Simulation summary

triclinic RuAg₄O₅ (P1̄, No. 2) | r²SCAN | volume: 13.5 Å³/atom
monoclinic Rh₄RuY₅H₃₀ (C2/m, No. 12) | r²SCAN | density: 4.95 g/cm³ | energy above competing phases: 32 meV/atom | cohesive energy: 3.38 eV/atom | states at Fermi level: 0.02 per eV per atom
rhombohedral ordered CuSe₀.₂S₀.₈ (R3̄m, No. 166) | r2SCAN+rVV10 | volume: 17.1 Å³/atom
monoclinic TiNiSiO₅ (Cc, No. 9) | r2SCAN+U | energy of formation: -2.65 eV/atom
C13Sb2H2Br6 (P-1) | r2SCAN+rVV10 | volume: 17.4 Å³/atom
MnP-type MoAs (Pnma, No. 62) | r2SCAN+rVV10 | volume: 16.1 Å³/atom
Ba2ScOsO6 (Fm-3m) | r²SCAN | density: 7.41 g/cm³ | cohesive energy: 6.12 eV/atom
InGa3N4 (Cm), light: 520, lifetime: 1, gap: HSE06, bands: semilocal, shift: -0.2 | AMSET (on r2SCAN's bands) (remark: with an input set by hand) | mobility of electrons in the cell: 1913.4 cm²/(V s) | mobility of holes in the cell: 84.2 cm²/(V s)